Computed values

At the DFT (r2SCAN) level, RhAgZn2 (P4/mmm) shows a real part of the dielectric function at 633 nm of -4.7 and an absorptive part ε2 of the complex permittivity for 633 nm light of 17. At the DFT (r2SCAN) level, Mg4ZrRh5 (P4/mmm) shows a real part of the dielectric function at 633 nm of -3.7 and an absorptive part ε2 of the complex permittivity for 633 nm light of 15. According to DFT (r2SCAN), Sc5GeS4 (I4/m) has a real part of the dielectric function at 633 nm of 4.4 and an absorptive part ε2 of the complex permittivity for 633 nm light of 5.8. According to DFT (r2SCAN), Sc2ZrPd3 (Cmmm) has a real part of the dielectric function at 633 nm of -6.5 and an absorptive part ε2 of the complex permittivity for 633 nm light of 7.0. At the DFT (r2SCAN) level, Cu2GeS3 (P31m) shows a real part of the dielectric function at 633 nm of 10 and an absorptive part ε2 of the complex permittivity for 633 nm light of 6.0. According to DFT (r2SCAN), YRhPd2B (P4/mmm) has a real part of the dielectric function at 633 nm of 9.8 and an absorptive part ε2 of the complex permittivity for 633 nm light of 21. At the DFT (r2SCAN) level, Ta4GaSi (P4/mcc) shows a real part of the dielectric function at 633 nm of 6.0 and an absorptive part ε2 of the complex permittivity for 633 nm light of 24. According to DFT (r2SCAN), La2PtGa7 (P-4m2) has a real part of the dielectric function at 633 nm of -7.4 and an absorptive part ε2 of the complex permittivity for 633 nm light of 31.